Calculated properties

CuAu-ordered GaAlN2, pair of Al_Ga and Ga_Al antisite defects, charge: 0 / r²SCAN / energy to exchange two nearby atoms: 0.00 eV
stannite Cu2HgSnSe4, pair of Cu_Hg and Hg_Cu antisite defects, charge: 0 / r²SCAN / energy to exchange two nearby atoms: 0.19 eV
WMoS4 (space group Amm2), pair of Mo_W and W_Mo antisite defects, charge: 0 / r²SCAN+rVV10 / energy to exchange two nearby atoms: 0.01 eV
AlTi3N4 (space group Pm-3m), pair of Al_Ti and Ti_Al antisite defects, charge: 0 / r²SCAN / energy to exchange two nearby atoms: -1.74 eV
B2 LaMg, pair of La_Mg and Mg_La antisite defects, charge: 0 / r²SCAN / energy to exchange two nearby atoms: 1.08 eV
MgNi2O4 (space group I41/a), Mg and Ni on each other's sites, charge: 0 / r²SCAN+U / energy to exchange two nearby atoms: 0.53 eV
Ba2Zn2B6O13 (space group P-1), B and Zn on each other's sites, charge: 0 / r²SCAN (remark: ends as another defect, in which an exchanged atom lies far from the site that it was given) / energy to exchange two nearby atoms: 1.54 eV
alpha-Ta5Si3, pair of Si_Ta and Ta_Si antisite defects, charge: 0 / r²SCAN / energy to exchange two nearby atoms: 4.45 eV
Ta2NbRh9 (space group P4/mmm), pair of Nb_Ta and Ta_Nb antisite defects, charge: 0 / r²SCAN / energy to exchange two nearby atoms: 0.01 eV
MnCoP (space group Pnma), Co and Mn on each other's sites, charge: 0 / r²SCAN / energy to exchange two nearby atoms: 1.18 eV
HfZr3O8 (space group I-42m), Hf and Zr on each other's sites, charge: 0 / r²SCAN / energy to exchange two nearby atoms: 0.00 eV
Pd5AgP (space group P4/mmm), pair of Ag_Pd and Pd_Ag antisite defects, charge: 0 / r²SCAN / energy to exchange two nearby atoms: 0.09 eV
yavapaiite-type BaGe(PO4)2, pair of Ba_Ge and Ge_Ba antisite defects, charge: 0 / r²SCAN (remark: ends as another defect, in which an exchanged atom lies far from the site that it was given) / energy to exchange two nearby atoms: 7.02 eV
L21 Co2TiAl, pair of Al_Ti and Ti_Al antisite defects, charge: 0 / r²SCAN / energy to exchange two nearby atoms: 1.39 eV
Pb3SnTe4 (space group Pm-3m), pair of Pb_Sn and Sn_Pb antisite defects, charge: 0 / r²SCAN+rVV10 / energy to exchange two nearby atoms: -0.02 eV
HP2-SiS2 (space group P21/c), S and Si on each other's sites, charge: 0 / r²SCAN (remark: ends as another defect, in which an exchanged atom lies far from the site that it was given) / energy to exchange two nearby atoms: 4.82 eV
U3ZrSb5 (space group P63/mcm), pair of U_Zr and Zr_U antisite defects, charge: 0 / r²SCAN+rVV10 / energy to exchange two nearby atoms: 1.57 eV
Pt2Te3 (space group R-3m), pair of Pt_Te and Te_Pt antisite defects, charge: 0 / r²SCAN+rVV10 / energy to exchange two nearby atoms: 2.49 eV
Ca2MgZn5 (space group Cmcm), pair of Mg_Zn and Zn_Mg antisite defects, charge: 0 / r²SCAN / energy to exchange two nearby atoms: -0.53 eV
Ho6CoTe2 (space group P-62m), pair of Co_Te and Te_Co antisite defects, charge: 0 / r²SCAN+rVV10 / energy to exchange two nearby atoms: 1.76 eV
SnS2 (space group Fd-3m), S and Sn on each other's sites, charge: 0 / r²SCAN (remark: ends as another defect, in which an exchanged atom lies far from the site that it was given) / energy to exchange two nearby atoms: 4.13 eV
2H-MoSe2, pair of Mo_Se and Se_Mo antisite defects, charge: 0 / r²SCAN+rVV10 / energy to exchange two nearby atoms: 8.02 eV
Zn2V3O8 (space group C2/m), V and Zn on each other's sites, charge: 0 / r²SCAN+U / energy to exchange two nearby atoms: 1.04 eV
Gd7YO12 (space group I212121), pair of Gd_Y and Y_Gd antisite defects, charge: 0 / r²SCAN / energy to exchange two nearby atoms: -0.03 eV